SiF4 adsorbate on the clean (0001) surface of ruthenium, molecular adsorbate, areal density 0.99 nm⁻²
functional: r2SCAN+rVV10
shortest nonbonded distance from adsorbate F to surface Ru: 3.01 Å
largest change in Si-F bond length on adsorption: 0.005 Å